(11-20)-oriented wurtzite gallium arsenide surface in P6_3mc, #186, 8.0 Å film
functional: Tersoff (force field)
surface formation energy: 0.92 J m-2
experimental value: GaAs (F-43m): surface energy 0.73 J/m² (single crystal, (110) face, indentation bend fracture)

ordered PtGe0.5Si0.5 in Pm, #6, Pd substitutional on Pt (site 2 of 8), 1 in 16
functional: GGA-PBEsol
substitutional energy: -0.01 eV